{"formula": "AlSiTe₃ bilayer", "xc": "r2SCAN+rVV10", "normal stiffness per unit area [GPa/nm]": 40.0, "shear stiffness [GPa/nm]": 10.4, "van der Waals gap (nucleus to nucleus) [Å]": 3.63}
{"formula": "W₂FeCl₁₀ bilayer", "xc": "r2SCAN+rVV10", "remark": "this method failed a lab check: normal stiffness", "normal stiffness per unit area [GPa/nm]": 54.8}
{"formula": "PdAsSe bilayer", "xc": "r2SCAN+rVV10", "normal stiffness per unit area [GPa/nm]": 73.0, "shear stiffness [GPa/nm]": 14.8, "van der Waals gap (nucleus to nucleus) [Å]": 2.52}
{"formula": "YI₃ bilayer", "xc": "r2SCAN+rVV10", "remark": "this method failed a lab check: normal stiffness", "normal stiffness per unit area [GPa/nm]": 31.8}
{"formula": "MoO₂Br₂ bilayer", "xc": "r2SCAN+rVV10", "remark": "this method failed a lab check: normal stiffness", "normal stiffness per unit area [GPa/nm]": 42.4}
{"formula": "Hf₃Se₂ bilayer", "xc": "r2SCAN+rVV10", "normal stiffness per unit area [GPa/nm]": 63.2, "shear stiffness [GPa/nm]": 47.5, "van der Waals gap (nucleus to nucleus) [Å]": 2.72}
{"formula": "bilayer MoO3", "xc": "r2SCAN+rVV10", "remark": "this method failed a lab check: normal stiffness", "normal stiffness per unit area [GPa/nm]": 64.9}
{"formula": "CoSb₂O₃Br₂ bilayer", "xc": "r2SCAN+rVV10", "remark": "this method failed a lab check: normal stiffness", "normal stiffness per unit area [GPa/nm]": 41.3}
{"formula": "CuTe₂Br bilayer", "xc": "r2SCAN+rVV10", "remark": "this method failed a lab check: normal stiffness", "normal stiffness per unit area [GPa/nm]": 57.7}
{"formula": "LiClO₂ bilayer", "xc": "r2SCAN+rVV10", "remark": "this method failed a lab check: normal stiffness", "normal stiffness per unit area [GPa/nm]": 57.5}
{"formula": "bilayer NbOsSe4", "xc": "r2SCAN+rVV10", "normal stiffness per unit area [GPa/nm]": 58.7, "shear stiffness [GPa/nm]": 20.9, "van der Waals gap (nucleus to nucleus) [Å]": 2.67}
{"formula": "AlS bilayer", "xc": "r2SCAN+rVV10", "normal stiffness per unit area [GPa/nm]": 45.3, "shear stiffness [GPa/nm]": 11.2, "van der Waals gap (nucleus to nucleus) [Å]": 3.28}
{"formula": "Mn(OH)₂ bilayer", "xc": "r2SCAN+rVV10", "remark": "this method failed a lab check: normal stiffness", "normal stiffness per unit area [GPa/nm]": 156}